Calculated properties

[MGGAC] tetragonal GdFe2Si2 [I4/mmm]: net magnetic moment = 2.21 μB per atom